Calculated properties

Q: What does RPBE//rev-vdW-DF2 give for the fragmentation of the Si(CH3)2(OC(CH3)(CHC(CH3)(O))) adsorbate into surface-bound Si(CH3)(OC(CH3)(CHC(CH3)(O))) and CH3 species on the molybdenum (110) surface (remark: not checked against measurements)?
A: The reaction energy with each species adsorbed separately is -0.35 eV.

Task: estimate the r2SCAN+rVV10 result for the reaction BuPO3H2 → C4H10O3P* + H* (by C-H scission; BuPO3H2 = butylphosphonic acid) on bare Ru(0001) surface (supercell area of 1.01 nm²) (remark: not checked against measurements).
Answer: reaction energy before product desorption, relative to the separated reactants, with the surface annealed -2.25 eV